sapphire (Al<sub>2</sub>O<sub>3</sub>), C incorporated on the Al sublattice complexed with Mg incorporated on the Al sublattice (C<sub>Al</sub>–Mg<sub>Al</sub>), charge -1, spin 1/2, about C1 symmetry, nucleus: Al with 6 O at 1.82 to 2.12 Å, 3.18 Å from the atom with the most spin / HSE06 hybrid DFT (remark: the isotropic part lacks core polarization) / principal ²⁷Al hyperfine value (smallest in size): 19.4 MHz / principal ²⁷Al hyperfine value (middle in size): 19.5 MHz / principal ²⁷Al hyperfine value (largest in size): 25.3 MHz
wurtzite AlN, Zr incorporated on the Al sublattice complexed with an Al-site vacancy (Zr<sub>Al</sub>–V<sub>Al</sub>), charge 0, spin 1, about Cs symmetry, nucleus: Al with 4 N at 1.87 to 1.89 Å, 1.87 Å from the atom with the most spin, mean of 2 alike, the higher in isotropic coupling's size of 2 such / HSE06 hybrid DFT (remark: the isotropic part lacks core polarization) / principal ²⁷Al hyperfine value (smallest in size): -13.7 MHz / principal ²⁷Al hyperfine value (middle in size): -15.3 MHz / principal ²⁷Al hyperfine value (largest in size): -15.6 MHz